| compound | space group | system | method | result |
|---|---|---|---|---|
| Pb2S3Sn | Immm, orthorhombic | initial space group Imm2 | DFT (PBEsol) | formation enthalpy -0.53 eV/atom |
| Al3Hf2Ru | P6_3/mmc, hexagonal | - | PBEsol+DMFT | long-time d-shell moment in the paramagnet (maximum over sites) 0.102 Bohr magnetons; max. d-shell μ_inst 1.480 Bohr magnetons; m*/m_band 1.030 |